Within BEEF-vdW on rev-vdW-DF2 geometries, an ordered monolayer of the phosphonic acid C18H39O3P (R-PO(OH)2 → RPO3H* + ½ H2, R = octadecyl) on Ni(111) (clean surface) (4.81 molecules per nm², 1 per cell) (remark: not checked against measurements) is found to have a reaction energy per molecule relative to the uncoated surface and gas-phase molecules (negative = favorable) of -2.08 eV and a work function of the unfunctionalized surface of 5.27 eV.

The Zr_Al-B_Al complex in AlN (aluminum nitride) (charge -1, spin 1, about Cs symmetry, nucleus: Al with 4 N at 1.87 to 1.90 Å, 5.39 Å from the atom with the most spin, mean of 2 alike) was studied in PBEsol on HSE06 geometries (remark: sensitive to the k-mesh), where its ²⁷Al nuclear quadrupole coupling constant (NQCC) equals 1.98 MHz and its Voronoi spin population of the atom equals 0.010 electrons.

Al(CH3O)(CH3) adsorbed on Al-terminated D023-ZrAl3(110) was studied in r2SCAN+rVV10//rev-vdW-DF2 (remark: the same calculation in rev-vdW-DF2 missed its lab check), where its formation energy relative to Al(s), CH4(g), H2O(g) and H2(g) equals -0.60 eV.

Within ωB97M-V/SMD//B3LYP-D4, the aqueous-phase reaction of OH⁻ with Si(SiH3)2(OH)-SiH3 (Si cluster model) that breaks the Si-Si bond (6 further explicit waters, etchant at 1 mol/L, associative path) (remark: this method missed its lab check) is found to have a G(reactant complex) − G(separated reactants) at 25 °C of -19.5 kJ mol⁻¹, a Gibbs free energy of the first transition state (Si-O bond formation and H transfer) relative to the separated reactants at 25 °C of 26.0 kJ mol⁻¹, a G(first intermediate, adduct) − G(separated reactants) at 25 °C of 9.3 kJ mol⁻¹, a free energy of the second transition state (Si–Si bond breaking) with respect to the isolated reactants at 25 °C of 19.2 kJ mol⁻¹, a relative Gibbs energy ΔG of INT2 (bond cleaved, incoming group bound to the central atom, 25 °C, separated reactants as zero) of 2.1 kJ mol⁻¹ and a ΔG‡ for H transfer via TS3 measured from the separated reactants at 25 °C of 4.7 kJ mol⁻¹.

Within r2SCAN, an ordered substitutional alloy with Os occupying 1/16 of the Ru sites in Ru (P6_3/mmc) (neutral Ru15Os cell of symmetry P-6m2, in tension along [0001], other stresses relaxed) is found to have a volume change at 1% tensile strain of 0.5 %, a volume change at 2.5% tensile strain of 1.4 %, a volume change at 5% tensile strain of 3.0 %, a volume change at 7.5% tensile strain of 4.7 %, a volume change at 8.8% tensile strain of 5.5 % and a volume change at 10% tensile strain of 6.4 %.

F_Te in CdTe (cadmium telluride) (net spin 1 μB at charge 0 and 0 μB at charge -1) was studied in HISS (remark: one charge is never the lowest (negative U); it has rearranged away from the named sites; this method missed its lab check), where its acceptor ionization energy (0/-1) equals 1.19 eV and its (0/-1) thermodynamic transition level below the conduction band edge equals 0.65 eV.

Within RPBE//rev-vdW-DF2, Rh(CH2CHCH2)(CO)2* → Rh(CO)2* + CH2CHCH2* on Rh(211) precovered with 7.5 O atoms/nm² (1.07 nm² cell) (remark: the layer rearranges into a higher form than its reference, and a lower one may exist; it binds differently on the clean surface; the clean surface's value is doubtful; the top lies below the separated reactants or products) is found to have a ΔETS relative to the clean surface (gas-phase reference for both) of 2.22 eV.

Within r2SCAN+rVV10, a substrate-free Hf0.5Zr0.5O2 film 6 cation layers thick, cut parallel to the (001) plane of the monoclinic P21/c crystal (Hf and Zr in alternate planes, 2×1 cell, bare, doped with 1 Sr for Hf and 1 O vacancy per 53 Å² cell, dopants in the second cation layer at the face with the lower vacuum level before doping) (remark: not checked against measurements; includes a lasting rearrangement of the host) is found to have a layer-resolved mean bond-vector change on doping, cation layer 1 from the higher-E_vac face of the pristine film of 0.01 Å, a layer-resolved mean bond-vector change on doping, cation layer 2 from the higher-E_vac face of the pristine film of 0.02 Å, a layer-resolved mean bond-vector change on doping, cation layer 3 from the higher-E_vac face of the pristine film of 0.05 Å, a layer-resolved mean bond-vector change on doping, cation layer 4 from the higher-E_vac face of the pristine film of 0.14 Å, a layer-resolved mean bond-vector change on doping, cation layer 5 from the higher-E_vac face of the pristine film of 0.57 Å and a layer-resolved mean bond-vector change on doping, cation layer 6 from the higher-E_vac face of the pristine film of 0.81 Å.

An In atom (bonded to 5 O; to 6 O without the defect; 3.83 Å from the defect) at an O vacancy holding one H (charge -1; as H on metal; the missing O was bonded to 1 In and 2 Ga; nearest metals Ga at 1.7 Å, In at 2.0 Å, Ga at 3.0 Å, Ga at 3.5 Å and Ga at 3.5 Å) in amorphous In-Ga oxide (In:Ga = 1:1) was studied in HSE06 on r2SCAN geometries (remark: such values missed their lab check, which had only other elements; a learned potential made the glass; it may ionize in a larger cell; metals trap two of the electrons, and in HSE06 such forms are almost never as stable as charge +1; includes a lasting rearrangement of the glass), where its nuclear quadrupole interaction constant C_Q(¹¹⁵In) equals 362 MHz.

Within CCSD(T)//ωB97X-D3(BJ), gaseous WCp(CO) (name: carbonyl(cyclopentadienyl)tungsten) (remark: a ground state's spin is unsure; the ion may have a lower form) is found to have an adiabatic EA of 1.33 eV.

Within PBEsol at r2SCAN's lattice, the Si_Ga-Ca_Ga complex in GaN (gallium nitride) (charge 0, C1 symmetry, local vibrational mode: the highest of 9, mainly a stretch of N-Si) is found to have a mode frequency (harmonic) of 859 cm⁻¹.

Within HSE06 on r2SCAN geometries, an O atom (bonded to 1 Ga and 3 Zn; 2.83 Å from the defect) at an O vacancy holding one H (charge -1; as H on metal; the missing O was bonded to 1 Ga and 2 Zn; nearest metals Zn at 1.4 Å, Ga at 1.6 Å, Zn at 2.3 Å, Zn at 3.2 Å and Zn at 3.3 Å) in amorphous oxide of Ga and Zn in the atomic ratio 1:2 (remark: such values missed their lab check; a learned potential made the glass; metals trap two of the electrons, and in HSE06 such forms are almost never as stable as charge +1) is found to have an electric quadrupole coupling constant C_Q of the O-17 nucleus of -2.59 MHz.

Within harmonic transition-state theory on r2SCAN+rVV10//rev-vdW-DF2, the reaction HF* → F* + H* on Al/Ir-terminated IrAl(110) precovered with 11.7 F per nm² (1.02 nm² cell) (remark: the same calculation in rev-vdW-DF2 missed its lab check on clean surfaces' barriers; the layer has a lower arrangement that the search missed; the surface itself rearranges; counts from the reactant's rearranged layer; the top may be too high, as its layer is in a higher form than the reactant's; may include a further rebuilding of the surface; any barrier to entering the layer is left out) is found to have a log10(reaction probability per collision from the gas) at 300 °C, site blocking by the layer ignored of -0.2.

Within harmonic transition-state theory on optB88-vdW//rev-vdW-DF2, the reaction MoP(PF3)4* → MoP(PF3)3* + PF3* on Mo/N-terminated β-Mo2N(001) (remark: the same calculation in rev-vdW-DF2 missed its lab check on barriers; the barrier may be too low, as DFT didn't follow the whole path; an earlier saddle may be higher) is found to have a log10 kb (s⁻¹ per site, unit coverages) at 300 °C of 1.7.

Within r2SCAN+rVV10 on rescaled r2SCAN geometries, O_i in ZrSi2 (zirconium silicide) (Cmcm) (under 1 bar of O2, if no compound forms) (remark: not checked against measurements; beyond the dilute limit, so only a formal value) is found to have a log10 of the equilibrium concentration of dissolved O in atoms per host atom at 100 °C of 15.4, a log10 of the equilibrium concentration of dissolved O in atoms per host atom at 400 °C of 6.4 and a log10 of the equilibrium concentration of dissolved O in atoms per host atom at 800 °C of 2.3.

Within r2SCAN, a Zn atom (bonded to 5 O; to 4 O without the defect; 3.69 Å from the defect) at an O vacancy (charge 0; the missing O was bonded to 1 In and 3 Zn; nearest metals Zn at 1.5 Å, Zn at 1.5 Å, In at 2.1 Å, Zn at 2.5 Å and Zn at 3.0 Å) in amorphous oxide of In and Zn in the atomic ratio 1:3 (remark: such values missed their lab check; a learned potential made the glass; it may ionize in a larger cell) is found to have a nuclear quadrupole coupling constant C_Q of ⁶⁷Zn of -17.4 MHz and a quadrupolar asymmetry parameter ηQ of 0.58.